Computed values

- Co2 P2 Zr1, (100)-cut slab, about 7 Å thick (on the ordered crystal's own axes), with Mn for the outermost Co: r2SCAN (remark: doubtful) work function 4.39 eV
- Ba6O5F [C2/m], (010) surface, 5.8 Å film: HISS work function 1.96 eV
- P2 Rh1 Ru1 Sr1 [I-4m2, tetragonal], (100) facet, 3.9 Å film: HSE03 work function 4.47 eV
- Sc3 Si1 Te2 [C2/m, monoclinic], (010) facet, 6.0 Å film: SG4 work function 3.65 eV
- Au2 Hf1 Pd1 [Pmmn, orthorhombic], (001) facet, 15.0 Å film: LDA work function 4.93 eV
- Ge1 Pt1 Rh1 [F-43m, cubic], (110) facet, 10.1 Å film: HSE06 work function 4.90 eV
- Ga3 Mg3 Pd1 Pt2 [P-62m, hexagonal], (10-10) facet, 18.1 Å film: PBEsol work function 3.99 eV
- Hf3ZrCN2 [R3m], (11-20) surface, 8.0 Å film: TASK work function 2.91 eV
- Al1 Cu4 Pt3 [R3m, rhombohedral], (11-20) facet, 6.8 Å film: vdW-DF3-opt1 work function 4.96 eV
- Pt1 Ru1 [R-3m, rhombohedral], (10-11) facet, 7.0 Å film: HSE06 work function 5.28 eV
- Hg1 Se2 Te1, Sb at the Se position (Sb_Se) in a sheet, 1 in 24: LDA (remark: doubtful) work function 5.49 eV
- Al1 Ir4 [I4/m, tetragonal], (101) facet, 9.7 Å film: PBEsol work function 4.99 eV